Computed values

Compound	Symmetry	Case	Method	Remark	Result
Rh	Fm-3m	free-standing 1.76 nm thick (111) film, 8 atomic layers, with 8 F atoms/nm² adsorbed in an ordered layer on the top face, 300 K, current along [10-1], by projection on atomic spheres	r2SCAN meta-GGA	-	share of the ballistic conductance (on the adsorbed F) 0.6 %; share of the ballistic conductance (layer 1 from the top) 13.0 %; share of the ballistic conductance (layer 2 from the top) 12.4 %; share of the ballistic conductance (layer 3 from the top) 11.3 %; share of the ballistic conductance (layer 4 from the top) 12.1 %; share of the ballistic conductance (layer 5 from the top) 11.9 %
protonolysis reaction GeH4(g) + CH3OH(g) → GeH3OCH3(g) + H2(g)	-	-	transition-state theory with Eckart tunneling on ωB97M-V//ωB97X-D3(BJ)	this method missed its lab check on rates	log10 of the reaction probability per collision (100 °C, high-pressure limit) -27.5; log10 of the reaction probability per collision (200 °C, high-pressure limit) -22.5; log10 of the reaction probability per collision (300 °C, high-pressure limit) -19.2; log10 of the reaction probability per collision (400 °C, high-pressure limit) -16.8